DFT results

crystal & space group & case & theory & remark & result \\
\hline
cubic PdTl2Cl6 & Fm-3m, No. 225 & - & DFT (PBEsol) & doubtful: two programs disagree under PBEsol & computed energy gap 0.83 eV \\
monoclinic Ti4AlSb & C2/m, No. 12 & (110)-oriented surface, 13.6 Å thick layer & DFT (PBEsol) & - & electronic density of states near the Fermi level (within about 0.2 eV) 1.182 states/eV per atom \\